We ran r²SCAN on monoclinic AlAg₆ (C2/m) and found that its mean density of states in a window of roughly ±0.2 eV centred on E_F is 0.268 states/eV per atom.